* 4H-SiC (P63mc), Er(Si) center, 4H polytype, quasi-cubic (k) Si site, charge +1, 2 unpaired electrons, no free-carrier scattering, 1e20 defects/cm³, averaged over directions: PBEsol (partly with r2SCAN force constants) + T-matrix and Boltzmann transport (remark: the same calculation in r2SCAN missed its lab check on dopants that give free carriers; the defect's scattering is probably a little low; leaves out scattering by the defect's spin or reorientation; rough, as its electronic state depends on the k-points; sensitive to a small gap between the defect's levels) reduction of the lattice thermal conductivity at 300 K 73 %, added thermal resistivity at 300 K 6.2 m K/kW
* HfZrO4 (Pc), La(Hf) center, polar orthorhombic phase, Hf and Zr in alternate (001) planes, charge +2, spin 3/2, about C1 symmetry, nucleus: Zr with 7 O at 2.03 to 2.28 Å, 8.26 Å from the atom with the most spin: DD-PBE0 on HSE06 geometries (remark: a lower, rearranged state exists; the defect's images may have set the spin's place; the isotropic part is numerically unsure by about 3 MHz; the isotropic part lacks core polarization) isotropic ⁹¹Zr hyperfine coupling a -4.69 MHz